DFT results

| formula | space group | case | theory | remark | formation enthalpy [eV] |
|---|---|---|---|---|---|
| Ge₃SSn₃Te₅ | P1 | neutral germanium vacancy (next to 2 S and 4 Te), 24-atom cell, chemical potentials of the pure elements | SevenNet-l3i5 (machine-learned potential) | doubtful | 0.35 |
| AlAsGa₆P₆ | R3m | neutral phosphorus on the gallium site (site 5 of 6), 42-atom cell, chemical potentials of the pure elements | vdW-DF2 | doubtful: it includes the strain energy of another functional's geometry | 2.78 |
| Cu₂HgSe₄Si | I-42m | neutral mercury interstitial, 32-atom cell, chemical potentials of the pure elements | HSE | doubtful: it includes the strain energy of another functional's geometry | 3.30 |
| NbMo2Se2Te4 | P3m1 | neutral Te vacancy (site 3 of 4), 36-atom cell, from the pure elements | r2SCAN+rVV10 | - | 2.73 |